Simulation summary

formula & space group & theory & resistivity × MFP, worst axis [×10⁻¹⁶ Ω m²] \\
\hline
MgCu$_{4}$ZnAl$_{2}$ & #123 & r2SCAN meta-GGA & 11.9 \\